Computed values

2×1-reconstructed clean Si(001), reaction AsH3(g) → AsH2* + H* (dissociative adsorption) at neighbouring atoms of two dimers in one row (bare Si and bare Si), A = 2.36 nm² per surface cell by rev-vdW-DF2//r2SCAN+rVV10 (remark: not checked against measurements) → ΔE_ads before reaction (negative if bound) -0.85 eV